First-principles data

GeO7Sc2Si (Cm, no. 8) / DFT-PBEsol / static permittivity 11.7
SrZn2P (I-4m2) / DFT-PBEsol / volume 21.1 Å³ per atom
CsRbAuF6 (Cm), +1% biaxial strain in the (010) plane / DFT (r2SCAN) / energy relative to the unstrained cell 0.481 meV/atom / mean in-plane stress, positive in tension 0.403 GPa
Cu6In2MgSc3 (Immm, no. 71) / PET-OMat-S (machine-learned potential) / volume 16.4 Å³ per atom